First-principles data

Task: estimate the HSE06 hybrid DFT result for NbAu4 in I4/m, tetragonal.
Answer: mean density of states in a window of roughly ±0.2 eV centred on EF 0.632 states/eV per atom

Q: What does HSE06 hybrid DFT give for a (110) slab of TiV5 in C2/m, monoclinic (10.9 Å film)?
A: The mean density of states in a window of roughly ±0.2 eV centred on EF is 0.894 states/eV per atom.

Task: estimate the HSE06 hybrid DFT result for Zr3RuO in Cmcm.
Answer: mean density of states in a window of roughly ±0.2 eV centred on EF 0.368 states/eV per atom

Q: What does DFT (PBEsol) give for a (100) slab of Y2Pd2In in P4/mbm, tetragonal (11.5 Å film)?
A: The mean density of states in a window of roughly ±0.2 eV centred on EF is 0.590 states/eV per atom.

Q: What does SCAN+rVV10 give for the (101) surface of YAg8 in I4/mmm (7.6 Å film) (remark: doubtful)?
A: The mean density of states in a window of roughly ±0.2 eV centred on EF is 0.479 states/eV per atom.

Q: What does r2SCAN meta-GGA give for a (001) slab of La3RhSe2 (about 9 Å thick (on the ordered crystal's own axes), with Te for the outermost Se)?
A: The mean density of states in a window of roughly ±0.2 eV centred on EF is 0.813 states/eV per atom.

Q: What does GAM give for a (110) slab of Mn4FeNi5 in C2/m, monoclinic (7.7 Å film)?
A: The mean density of states in a window of roughly ±0.2 eV centred on EF is 0.570 states/eV per atom, the electron spin polarization in an energy window around EF is -46.75 % and the largest local spin magnetic moment μ_spin is 4.047 μ_B.

Task: estimate the HSE06 hybrid DFT result for a (110) slab of Sc4ZrRh5 in P4/mmm, tetragonal (4.5 Å film) (remark: doubtful).
Answer: mean density of states in a window of roughly ±0.2 eV centred on EF 0.458 states/eV per atom

Q: What does DFT-LDA give for a (110) slab of Hf2Pt3Pd (about 7 Å thick)?
A: The mean density of states in a window of roughly ±0.2 eV centred on EF is 0.477 states/eV per atom.

Task: estimate the r2SCAN meta-GGA result for a 2D form of 1T-niobium ditelluride (4 layers).
Answer: mean density of states in a window of roughly ±0.2 eV centred on EF 0.624 states/eV per atom

Q: What does r²SCAN+rVV10 give for SrNi2Ga2 in Fddd, orthorhombic?
A: The mean density of states in a window of roughly ±0.2 eV centred on EF is 0.564 states/eV per atom.

Task: estimate the DFT (PBEsol) result for a (11-20) slab of PtAu3 in R-3m, rhombohedral (5.7 Å film).
Answer: mean density of states in a window of roughly ±0.2 eV centred on EF 0.507 states/eV per atom

Task: estimate the DFT (PBEsol) result for a (110) slab of TaRuCoGa in F-43m, cubic (6.4 Å film).
Answer: mean density of states in a window of roughly ±0.2 eV centred on EF 0.611 states/eV per atom and largest local spin magnetic moment μ_spin 0.000 μ_B

Task: estimate the r2SCAN meta-GGA result for Hf2Zr3C5 in C2/m.
Answer: mean density of states in a window of roughly ±0.2 eV centred on EF 0.129 states/eV per atom

Task: estimate the DFT-LDA result for a (10-10) slab of TiCoGe (about 10 Å thick (on the ordered crystal's own axes), with Pd for the outermost Co).
Answer: mean density of states in a window of roughly ±0.2 eV centred on EF 0.889 states/eV per atom

Q: What does DFT-LDA give for a (100) slab of Ta3NbV in C2/m, monoclinic (13.2 Å film)?
A: The mean density of states in a window of roughly ±0.2 eV centred on EF is 1.512 states/eV per atom.

Task: estimate the r²SCAN+D3(BJ) result for vanadium ditelluride (VTe2) in R3m, rhombohedral.
Answer: mean density of states in a window of roughly ±0.2 eV centred on EF 0.221 states/eV per atom, average Fermi velocity 1.843 10⁵ m/s, electron spin polarization in an energy window around EF 73.28 % and largest local spin magnetic moment μ_spin 1.249 μ_B

Q: What does HSE06 hybrid DFT give for the (001) surface of LaZn2In in Pmma (15.3 Å film)?
A: The mean density of states in a window of roughly ±0.2 eV centred on EF is 0.407 states/eV per atom.

Task: estimate the HSE06 hybrid DFT result for a (100) slab of Pt4Pd4Bi in I4/mmm, tetragonal (12.7 Å film).
Answer: mean density of states in a window of roughly ±0.2 eV centred on EF 0.632 states/eV per atom

Q: What does MS-PBEl give for a (110) slab of MgPtAgGa in F-43m, cubic (6.7 Å film) (remark: doubtful)?
A: The mean density of states in a window of roughly ±0.2 eV centred on EF is 0.340 states/eV per atom.

Task: estimate the HSE06 hybrid DFT result for a (101) slab of Fe5Co4Ni in P4/m, tetragonal (10.3 Å film).
Answer: mean density of states in a window of roughly ±0.2 eV centred on EF 0.162 states/eV per atom, electron spin polarization in an energy window around EF 46.95 % and largest local spin magnetic moment μ_spin 3.429 μ_B

Q: What does DFT (PBEsol) give for the (110) surface of VNi2Al3 in P4/mmm (7.8 Å film)?
A: The mean density of states in a window of roughly ±0.2 eV centred on EF is 0.665 states/eV per atom.

Q: What does HSE06 hybrid DFT give for a (010) film of Au2Ag6Sb (about 13 Å thick (on the ordered crystal's own axes), with Cd for the outermost Ag)?
A: The mean density of states in a window of roughly ±0.2 eV centred on EF is 0.295 states/eV per atom.

Q: What does HSE06 hybrid DFT give for a (10-10) slab of Zr3RuRh2 in P-3m1, trigonal (8.0 Å film)?
A: The mean density of states in a window of roughly ±0.2 eV centred on EF is 0.566 states/eV per atom.

Q: What does HSE06 hybrid DFT give for a (001) slab of Ag8Sn in I4/mmm, tetragonal (4.1 Å film) (remark: doubtful)?
A: The mean density of states in a window of roughly ±0.2 eV centred on EF is 0.306 states/eV per atom.

Q: What does mBEEF give for a (10-11) film of CoPt4 (about 7 Å thick ({733} on the underlying cubic axes))?
A: The mean density of states in a window of roughly ±0.2 eV centred on EF is 1.338 states/eV per atom, the electron spin polarization in an energy window around EF is -15.82 % and the largest local spin magnetic moment μ_spin is 2.197 μ_B.

Q: What does DFT (PBEsol) give for a (010) slab of Zr5CN4 in Immm, orthorhombic (4.6 Å film) (remark: doubtful)?
A: The mean density of states in a window of roughly ±0.2 eV centred on EF is 0.497 states/eV per atom.

Task: estimate the vdW-DF3-opt2 result for a (10-10) slab of C14 Laves phase KAg2 (14.9 Å film).
Answer: mean density of states in a window of roughly ±0.2 eV centred on EF 0.308 states/eV per atom

Q: What does MVS give for Rh3In4 in R-3m, rhombohedral?
A: The mean density of states in a window of roughly ±0.2 eV centred on EF is 0.473 states/eV per atom.

Q: What does r²SCAN-L give for a (010) slab of Ti3Ir2NiIn2Al in Amm2, orthorhombic (12.6 Å film)?
A: The mean density of states in a window of roughly ±0.2 eV centred on EF is 0.738 states/eV per atom.

Task: estimate the OFR2 result for Sc3Zn4Al2 in C2/m, monoclinic.
Answer: mean density of states in a window of roughly ±0.2 eV centred on EF 0.649 states/eV per atom

Q: What does r²SCAN+D3(BJ) give for a (100) slab of tetragonal CePdAl3 (10.6 Å film)?
A: The mean density of states in a window of roughly ±0.2 eV centred on EF is 1.454 states/eV per atom.